compound, space group, case, method, remark, electron-phonon resistivity at 300 K [μΩ cm]
Ti2HfC3, "Immm, no. 71", -, r2SCAN, -, 15
PdPt3, I4/mmm, -, PBEsol, -, 11
NbAl7, "Fm-3m, no. 225", -, r2SCAN, doubtful: two programs disagree under PBEsol, 39
Ta2NbMo3, "P4/mmm, no. 123", -, PBEsol, -, 4
WNi2Al, "P63/mmc, no. 194", -, r2SCAN, -, 100
monoclinic tungsten diphosphide, -, -, r2SCAN, -, 50
BaSrPtZn, "R3m, no. 160", -, r2SCAN, -, 37
ordered Ba0.5Sr0.5TaO3, "P4/mmm, no. 123", +2.4% shear deformation between [001] and [110], PBEsol, -, 9
ScAu2Sb, "I4/mmm, no. 139", -, r2SCAN, -, 29
NiCu2Zn3, "P4/mmm, no. 123", -, PBEsol, -, 5
TaGaAl2, "I4/mmm, no. 139", -, PBEsol, -, 23
LaZrN2, R-3m, -, PBEsol, -, 16
NbPtSi, "P63mc, no. 186", -, r2SCAN, doubtful, 159
AgZrZnSn, "Pmmm, no. 47", keeping the MgZrZnSn lattice, PBEsol, -, 18
AgCuAl4, "R-3m, no. 166", -, PBEsol, -, 6
W3MoC4, Amm2, -, r2SCAN, -, 12